DFT results

| Compound | Case | Theory | Remark | Highest filled level relative to the wurtzite phase's (aligned at the anions) [eV] | Lowest empty level relative to the wurtzite phase's (aligned at the anions) [eV] |
|---|---|---|---|---|---|
| rock salt-type AlN:Be,Ti (12.5% Be, 12.5% Ti, relative to all cations) | stress-free, one quasi-random Al36Be6Ti6N48 cell | HSE06 on r²SCAN+rVV10 geometries | not checked against measurements | 0.36 | -0.09 |
| Sr+Hf co-substituted GaN in the zinc blende structure (cation site fractions: Sr 4.17%, Hf 4.17%) | stress-free, one quasi-random Ga44Sr2Hf2N48 cell | HSE06 on r²SCAN+rVV10 geometries | not checked against measurements | 0.43 | -0.17 |